{"compound": "aqueous HO₂⁻ oxidation of the corner SiF-Si bond on an H-terminated Si10 cage representing Si(111)", "system": "3 additional explicit water molecules, 1 M etchant, stepwise oxidation", "method": "ωB97M-V/SMD//B3LYP-D4", "remark": "this method missed its lab check; the change with temperature is unreliable", "activation free energy at 80 °C (largest rise from the reactants or any earlier minimum, on or off the pathway) [kJ/mol]": 52.0, "log10 of the Eyring rate constant per bond (s⁻¹) at 80 °C and 1 M etchant": 5.2}